According to TASK on r²SCAN geometries, GaSb (F-43m) with Ge on 6.25% of the Sb sites (1.1×10²¹ cm⁻³) (periodic array of neutral dopants, at the undoped r2SCAN+rVV10 lattice, no spin-orbit coupling) (remark: not checked against measurements) has a free-hole count per dopant of 1. According to HSE06 on r²SCAN geometries, the F-43m phase of GaP with Cd-for-Ga substitution at 6.25% of the Ga positions (doping level 1.5×10²¹ cm⁻³) (periodic neutral impurities, r2SCAN lattice of the undoped host, spin-orbit coupling neglected) (remark: not checked against measurements) has a free-hole count per dopant of 1 and a computed undoped host band gap of 2.263 eV. According to TASK on r²SCAN geometries, BAs (F-43m) with Zn replacing 1.56% of the B atoms (5.7×10²⁰ cm⁻³) (periodic neutral impurities, r2SCAN lattice of the undoped host, spin-orbit coupling neglected) (remark: not checked against measurements) has a free-hole count per dopant of 1. According to DFT (r2SCAN), ZnTe (F-43m) with N on 6.25% of the Te sites (1.1×10²¹ cm⁻³) (periodic array of neutral dopants, at the undoped r2SCAN+rVV10 lattice, no spin-orbit coupling) (remark: not checked against measurements) has a free-hole count per dopant of 1. According to TASK on r²SCAN geometries, the P-4m2 phase of InAlP2 with magnesium substituted for 3.12% of its aluminum atoms (3.4×10²⁰ dopants per cm³) (chemically ordered alloy, periodic neutral impurities, r2SCAN lattice of the undoped host, spin-orbit coupling neglected) (remark: not checked against measurements) has a free-hole count per dopant of 1. According to LAK on r²SCAN geometries, Si3Ge (P-4m2) with Ga on 0.521% of the Si sites (1.9×10²⁰ cm⁻³) (ordered alloy, periodic array of neutral dopants, site beside 2 Si and 2 Ge, at the undoped r2SCAN lattice, site symmetry mm2, no spin-orbit coupling) (remark: not checked against measurements; another form is close in energy, and other methods may prefer it) has a free-hole count per dopant of 1. According to DFT (r2SCAN), BAs (F-43m) with C on 1.56% of the As sites (5.7×10²⁰ cm⁻³) (periodic array of neutral dopants, at the undoped r2SCAN lattice, no spin-orbit coupling) (remark: not checked against measurements) has a free-hole count per dopant of 1. At the LAK on r²SCAN+rVV10 geometries level, Sb-doped 2H-WS2 (P63/mmc) with 2.08% of S sites substituted (7.7×10²⁰ cm⁻³) (neutral dopants periodically arranged in the layered bulk, cell fixed to the undoped r2SCAN+rVV10 one, spin-orbit interaction omitted) (remark: not checked against measurements) shows a free-hole count per dopant of 1. According to TASK on r²SCAN geometries, the F-43m phase of BP with C-for-P substitution at 6.25% of the P positions (doping level 2.7×10²¹ cm⁻³) (periodic neutral impurities, r2SCAN lattice of the undoped host, spin-orbit coupling neglected) (remark: not checked against measurements) has a free-hole count per dopant of 1. According to TASK on r²SCAN geometries, AlSb (F-43m) with Cd replacing 3.12% of the Al atoms (5.4×10²⁰ cm⁻³) (without spin-orbit coupling, r2SCAN+rVV10 cell size and shape kept as before doping, periodically spaced neutral dopants) (remark: not checked against measurements) has a free-hole count per dopant of 1. According to LAK on r²SCAN geometries, CdTe (F-43m) with As replacing 3.12% of the Te atoms (4.5×10²⁰ cm⁻³) (without spin-orbit coupling, r2SCAN+rVV10 cell size and shape kept as before doping, periodically spaced neutral dopants) (remark: not checked against measurements) has a free-hole count per dopant of 1. According to LAK on r²SCAN geometries, the P-4m2 phase of GaAlAs2 with zinc substituted for 6.25% of its gallium atoms (6.8×10²⁰ dopants per cm³) (chemically ordered alloy, periodic neutral impurities, r2SCAN lattice of the undoped host, spin-orbit coupling neglected) (remark: not checked against measurements) has a free-hole count per dopant of 1. According to TASK on r²SCAN geometries, CdTe (F-43m) with Sb on 6.25% of the Te sites (9.0×10²⁰ cm⁻³) (periodic array of neutral dopants, at the undoped r2SCAN+rVV10 lattice, no spin-orbit coupling) (remark: not checked against measurements) has a free-hole count per dopant of 1. According to TASK on r²SCAN geometries, Mg-doped InAlP2 (P-4m2, 1.4×10²¹ cm⁻³, 12.5% of Al sites substituted) (chemically ordered alloy, periodic neutral impurities, r2SCAN lattice of the undoped host, spin-orbit coupling neglected) (remark: not checked against measurements) has a free-hole count per dopant of 1. According to LAK on r²SCAN+rVV10 geometries, Ti-doped 2H-MoSe2 (P63/mmc) with 4.17% of Mo sites substituted (6.7×10²⁰ cm⁻³) (neutral dopants periodically arranged in the layered bulk, cell fixed to the undoped r2SCAN+rVV10 one, spin-orbit interaction omitted) (remark: not checked against measurements; one dopant per cell can't show mixed charge states) has a free-hole count per dopant of 2. At the TASK on r²SCAN geometries level, InSb (F-43m) with Ge replacing 3.12% of the Sb atoms (4.5×10²⁰ cm⁻³) (without spin-orbit coupling, r2SCAN+rVV10 cell size and shape kept as before doping, periodically spaced neutral dopants) (remark: not checked against measurements) shows a free-hole count per dopant of 1. At the TASK on r²SCAN geometries level, CdTe (F-43m) with Na on 3.12% of the Cd sites (4.5×10²⁰ cm⁻³) (periodic array of neutral dopants, at the undoped r2SCAN+rVV10 lattice, no spin-orbit coupling) (remark: not checked against measurements) shows a free-hole count per dopant of 1.